compound	case	method	remark	log₁₀ of the Arrhenius prefactor for the surface reaction starting from the adsorbed state, in s⁻¹, at 250 °C	log10 of the forward rate constant from the adsorbed state (s⁻¹) at 250 °C
a-SiO₂ (4.1 OH/nm²)	reaction O-H* + Mo(PhEt)2 → O-Mo(PhEt)(PhEt·H)* (Mo(PhEt)2 = bis(ethylbenzene)molybdenum) at a full inhibitor layer of bis(dimethylamino)dimethylsilane (bound by SiMe2(NMe2)2 + H* → SiC4H12N* + C2H7N; 2.1 per nm²), 1.45 nm² periodic slab, gas held at 10 Pa	transition-state theory on r2SCAN+rVV10	not checked against measurements; one patch of a glass that a learned potential made; the slab has a lower form; with estimated vibrations	12.7	-9.0
bare Ru(0001) surface	reaction [C5H9O2]* + Ru(tmm)(CO)3 → [C5H9O2]Ru(tmm)(CO)2* + CO (Ru(tmm)(CO)3 = tricarbonyl(trimethylenemethane)ruthenium) at a full inhibitor layer of pivalic acid (bound by tBuCOOH → C5H9O2* + ½ H2; 3.8 per nm²), 1.57 nm² periodic slab, gas held at 10 Pa	transition-state theory on r2SCAN+rVV10	not checked against measurements; from a constrained structure, not a true saddle; with estimated vibrations	12.5	-21.1